Compound & Symmetry & Case & Functional & Result \\
\hline
V4Bi6CaO20 & P-1 & N atom occupying an O lattice site, site 2i at 0.06 0.81 0.42 & r2SCAN with HSE06 band edges & zero phonon line (electron capture at charge 0) 2.79 eV; relaxation energy (electron capture at charge 0) 1.03 eV; mean phonon energy (electron capture at charge 0) 63 meV; lower bound on the Huang Rhys factor (electron capture at charge 0) 16.3; classical barrier to nonradiative capture (electron capture at charge 0) 0.74 eV; emission peak if radiative (electron capture at charge 0) 1.75 eV \\
(1 1 0) Pt5Mn surface & C2/m & top layer half a plane of Pt, then Mn and, on the other side, top layer half a plane of Pt, then Pt, Pt, Pt and Pt & r²SCAN & mean surface energy 2.01 J/m²; mean tensile surface stress averaged over directions 2.2 N/m \\